Computed values

[GGA-PBEsol] TiAg₂ (P4/nmm): formation energy = 0.0 eV per atom
[r²SCAN] Cd₂HgZnTe₄ (Pm): formation energy = -0.5 eV per atom
[DFT-LDA] Ga₆P₂As₃Sb (P-4m2): formation energy = -0.3 eV per atom
[optB88-vdW] Hf₂Sn₃S₁₀ (P-3m1) (remark: doubtful: it includes the strain energy of another functional's geometry): formation energy = -1.0 eV per atom
[optB88-vdW] YCuSnSe₂S (Cc) (remark: doubtful: it includes the strain energy of another functional's geometry): formation energy = -1.1 eV per atom
[PET-MAD-S 1.6 (machine-learned potential)] La₂AgAu (R3m): formation energy = -0.4 eV per atom
[MACE-MPA-0 (machine-learned potential)] Ba4GeP (P4/mmm): formation energy = -0.6 eV per atom
[r2SCAN+rVV10] MoFe2AlN (P4/mmm) (remark: doubtful: it includes the strain energy of another functional's geometry): formation energy = -0.3 eV per atom
[SevenNet-l3i5 (machine-learned potential)] ZrRh₂Ni (P4/mmm): formation energy = -0.6 eV per atom
[vdW-DF-cx] SrPb₂O₂I₂ (C2/m): formation energy = -1.7 eV per atom
[HSE] Sc₄In₃N₇ (R-3m) (remark: doubtful: it includes the strain energy of another functional's geometry): formation energy = -1.1 eV per atom
[RPA@r2SCAN] SrAg₂Se₂ (I4/mmm): formation energy = -0.9 eV per atom
[SevenNet-l3i5 (machine-learned potential)] BaAg2Sn2 (I4/mmm): formation energy = -0.4 eV per atom
[GGA-PBEsol] Pb6HgSe3Te4 (R3m): formation energy = -0.2 eV per atom
[rVV10] Zr₂IClBr₄ (Pm): formation energy = -1.6 eV per atom
[GGA-PBEsol] Be₄SiGe (R-3m): formation energy = 0.2 eV per atom